Calculated properties

Q: What does LDA give for Ta<sub>5</sub>Ru (space group Cmmm) (remark: doubtful: it includes the strain energy of another functional's geometry)?
A: The formation energy from the elements is -0.15 eV/atom.

Task: estimate the MS-B86bl result for Au2C (space group P63/mmc).
Answer: formation energy from the elements 1.39 eV/atom

Task: estimate the r2SCAN result for ZrPd<sub>2</sub>Au (space group Fmmm).
Answer: cell volume per atom 16.7 Å^3/atom

Q: What does PET-OMAD-S (machine-learned potential) give for KRb2Cu3P2 (space group R-3m) (remark: without LO-TO splitting)?
A: The highest optical phonon frequency at Γ is 366 cm^-1.

Task: estimate the r2SCAN result for Au3AgZn4 (space group R-3m) (at 5 GPa) (remark: without LO-TO splitting).
Answer: highest optical phonon frequency at Γ 172 cm^-1

Task: estimate the HISS result for HfVS4 (space group P2/m).
Answer: magnetic moment per atom 0.17 μB/atom

Q: What does SCAN give for Pd<sub>2</sub>Ga<sub>3</sub> (space group P-3m1)?
A: The electronic density of states near the Fermi level (within about 0.2 eV) is 0.239 states/eV per atom.

Task: estimate the r2SCAN result for MgSc3Fe2 (space group P4/mmm) (remark: doubtful: the cells may be in different spin or electronic states, so their differences needn't come from the stated change).
Answer: ω<sub>max</sub>(Γ) of the simulation cell 311.6 cm^-1

Q: What does r2SCAN give for Ru<sub>2</sub>ZrN (space group Cmmm)?
A: The lowest ω<sub>opt</sub>(Γ) (< 0 if imaginary) is 130.9 cm^-1.

Q: What does r2SCAN give for GaAl<sub>4</sub>N<sub>5</sub> (space group I4/m) (+1.5% uniaxial strain along [001])?
A: The unit-cell parameter a is 6.419 Å, the c-axis lattice parameter is 4.134 Å, the calculated density is 4.829 g/cm³, the mean nearest-neighbour distance is 2.007 Å, the shortest bond length from N to its first coordination sphere is 1.996 Å and the largest N–ligand distance in the first coordination shell is 2.072 Å.

Q: What does LDA give for Ga2AlPAs2 (space group I-4m2) (+1.6% biaxial strain in the (001) plane)?
A: The strain energy per atom is 4.098 meV per atom and the ⟨σ<sub>∥</sub>⟩ (tension positive) is 1.896 GPa.

Task: estimate the rSCAN result for MoCl3 (space group R-3c).
Answer: magnetic moment per atom 0.00 μB/atom

Q: What does AM05 give for Mo<sub>2</sub>Co<sub>3</sub>Cu (space group P-6m2) (remark: doubtful: it includes the strain energy of another functional's geometry)?
A: The formation energy from the elements is 0.23 eV/atom.

Task: estimate the PBEsol result for Sc<sub>2</sub>InAl<sub>2</sub>N<sub>5</sub> (space group C2/m).
Answer: static dielectric constant ε<sub>0</sub> 38.9

Task: estimate the r2SCAN result for Na<sub>2</sub>YBiTe<sub>3</sub>Se (space group Pm) (-1% biaxial strain in the (010) plane).
Answer: computed VBM–CBM gap 1.92 eV

Task: estimate the PBEsol result for InGa<sub>4</sub>P<sub>4</sub>Sb (space group R3m).
Answer: formation energy from the elements -0.26 eV/atom